Calculated properties

Crystal, Symmetry, System, Functional, Remark, Result
Cd3 S1 Se2, P6₃mc, -, r2SCAN, -, volume 27.7 Å³/atom
Ag1 Al1 Zr1(0 0 1) surface, Cmcm, 10.8 Å film, HISS, doubtful: it includes the strain energy of another functional's geometry, surface energy 1.52 J/m2